- α-Al2O3 (R-3c), N on O's site next to interstitial Cu, charge +1, spin 1/2, about C1 symmetry: PBEsol on HSE06 geometries net spin on all the Al atoms 0.02 electrons, net spin on all the Cu atoms 0.50 electrons, net spin on all the N atoms 0.21 electrons, net spin on all the O atoms 0.27 electrons